{"formula": "scheelite GeO4Zr", "xc": "G0W0 with spin-orbit coupling", "calculated band gap [eV]": 6.33}
{"formula": "BaBiLaO6Zn", "sg": "Pc, #7", "xc": "DFT (r2SCAN)", "calculated band gap [eV]": 1.27}